Calculated properties

| Crystal | System | Method | Remark | Quadrupole coupling C_Q of ¹¹⁵In [MHz] |
|---|---|---|---|---|
| InGaZnO₄ (amorphous, quench rate = 3 K/ps) | In atom (bonded to 6 O; 2.90 Å from the defect) at interstitial H (charge -1; as H on metal; nearest metals Ga at 1.7 Å, Zn at 1.8 Å, Ga at 2.5 Å, In at 2.9 Å and In at 3.2 Å) | LAK on r2SCAN geometries | such values missed their lab check, which had only other elements; a learned potential made the glass; usually not the lowest form at this charge | -312 |